Formula, Space group, Theory, Color coordinate L*, Colour parameter a*, CIELAB b*, Chroma (C*_ab)
Y3PdCu3, "Imm2, orthorhombic", DFT-r2SCAN, 80, 6, 14, 15